Calculations on the complex of two manganese atoms replacing two iridium atoms in iridium (Fm-3m) (supercell, N_sites = 108) with r²SCAN yield a Mn-Mn distance (in the most stable configuration found) of 4.72 Å.